hybrid DFT (HSE06) run on Pb2TiO3F2 [P4/nmm, no. 129] finished: ΔH_f = -2.41 eV atom⁻¹
RPA@r²SCAN run on Pt5Al [P4/mmm] (remark: doubtful: it includes the strain energy of another functional's geometry) finished: ΔH_f = -0.43 eV atom⁻¹